First-principles data

Task: estimate the PBEsol on HSE06 geometries result for a P<sub>Si</sub>-C<sub>i</sub> pair in 4H-SiC (P6<sub>3</sub>mc) (4H polytype, charge 0, spin 1/2, on the hexagonal site of Si, about Cs symmetry, nucleus: Si with 4 C at 1.83 to 1.89 Å, 3.62 Å from the atom with the most spin, mean of 2 alike).
Answer: atomic spin population (Voronoi partitioning) 0.004 electrons

Task: estimate the DD-PBE0 on HSE06 geometries result for a Cd<sub>Si</sub> center in Si (charge -1, spin 1/2, about Cs symmetry, nucleus: Si with 3 Si at 2.32 to 2.33 Å and 1 Cd at 2.61 Å, with the most spin) (remark: sensitive to the k-mesh).
Answer: atomic spin population (Voronoi partitioning) 0.302 electrons

Q: What does DD-PBE0 on HSE06 geometries give for a Si<sub>Hf</sub> center in orthorhombic HfO<sub>2</sub> (Pca2<sub>1</sub>) (charge +1, spin 1/2, about C1 symmetry, nucleus: Hf with 7 O at 2.04 to 2.32 Å, 3.54 Å from the atom with the most spin) (remark: the electron may be partly the host's own)?
A: The atomic spin population (Voronoi partitioning) is -0.001 electrons.

Q: What does HSE06 hybrid DFT give for a Zn<sub>Si</sub> center in beta-Si<sub>3</sub>N<sub>4</sub> (P6<sub>3</sub>/m) (charge -1, spin 1/2, about Cs symmetry, nucleus: Si with 4 N at 1.73 to 1.74 Å, 3.33 Å from the atom with the most spin, mean of 2 alike)?
A: The atomic spin population (Voronoi partitioning) is -0.001 electrons and the p contribution to the site's PAW-sphere spin magnetisation is -0.001 electrons.

Q: What does r2SCAN on HSE06 geometries give for Sb on Hf's site in HfZrO4 (Pc) (polar orthorhombic phase, Hf and Zr in alternate (001) planes, charge -2, spin 1/2, about C1 symmetry, nucleus: Zr with 7 O at 2.08 to 2.29 Å, 3.33 Å from the atom with the most spin) (remark: this charge is never the stable one; a lower, rearranged state exists)?
A: The atomic spin population (Voronoi partitioning) is 0.245 electrons.

Task: estimate the PBEsol on HSE06 geometries result for a B<sub>Si</sub>-Mg<sub>Si</sub> pair in α-quartz SiO<sub>2</sub> (charge 0, spin 1/2, about C1 symmetry, nucleus: Si with 4 O at 1.56 to 1.64 Å, 4.0 Å from the atom with the most spin).
Answer: atomic spin population (Voronoi partitioning) 0.001 electrons